Simulation summary

Q: What does r2SCAN+rVV10 give for hexagonal W17PbSe36 (P-6m2, hexagonal)?
A: The bulk modulus is 49 GPa.

Q: What does r²SCAN give for CaGa2H2 (P-3m1)?
A: The bulk modulus is 54 GPa.

Q: What does r²SCAN give for orthorhombic InEr2Te (Cmcm, orthorhombic)?
A: The bulk modulus is 67 GPa.

Task: estimate the r²SCAN result for triclinic AgSi29N40 (P1, triclinic).
Answer: bulk modulus 234 GPa